Simulation summary

Within r2SCAN, lithium in an interstitial position in rutile magnesium fluoride is found to have a Bader charge on Li for defect charge state q = +1 of 0.90 e.
Lithium in an interstitial position in molybdenite (molybdenum disulfide) (#194) was studied in r2SCAN+rVV10, where its Bader charge on Li for defect charge state q = +1 equals 0.89 e.
A top Li atom (originally bonded to 5 F) carrying 1 CH3 (the surface has 1 F fewer) on LiF(100) (1.18 nm² cell) was studied in r2SCAN+rVV10, where its q_Bader(Li) equals 0.91 e, its total ligand charge by Bader partitioning equals -0.86 e, its outward atomic displacement of Li equals 0.03 angstrom, its shortest bond length between the Li atom and the surface equals 1.95 angstrom and its residual coordination number of the Li atom to the surface equals 4.
Interstitial Li in cubic Y2O3 (Ia-3) was studied in r2SCAN (remark: this charge state isn't settled; may be far off, from a poor partition), where its Bader charge on Li for defect charge state q = +1 equals 0.86 e and its Bader charge on Li for defect charge state q = -1 equals 0.86 e.
Lithium substituting for magnesium in magnesium aluminate spinel was studied in r2SCAN, where its Bader charge on Li for defect charge state q = -1 equals 0.89 e.
Interstitial Li in Si2CN4 (Aea2) was studied in r2SCAN (remark: this charge state isn't settled), where its Bader charge on Li for defect charge state q = -1 equals 0.90 e, its Bader charge on Li for defect charge state q = -2 equals 0.90 e and its Bader charge on Li for defect charge state q = -3 equals 0.90 e.
Interstitial Li in diamond cubic Si (Fd-3m) was studied in r2SCAN (remark: may be far off, from a poor partition), where its Bader charge on Li for defect charge state q = +1 equals 0.85 e.
Lithium in an interstitial position in CuAu-I Ga0.5Al0.5As (an ordered alloy) was studied in r2SCAN, where its Bader charge on Li for defect charge state q = +1 equals 0.87 e.
Lithium in an interstitial position in zinc-blende indium arsenide was studied in r2SCAN+rVV10, where its Bader charge on Li for defect charge state q = +1 equals 0.88 e.
Within r2SCAN, interstitial Li in B-Nb2O5 (C2/c) is found to have a Bader charge on Li for defect charge state q = +1 of 0.89 e.
Lithium in an interstitial position in calcium fluoride (#225) was studied in r2SCAN (remark: this charge state isn't settled; may be far off, from a poor partition), where its Bader charge on Li for defect charge state q = +1 equals 0.92 e.
Lithium in an interstitial position in α-germanium telluride (#160) was studied in r2SCAN+rVV10, where its Bader charge on Li for defect charge state q = +1 equals 0.87 e.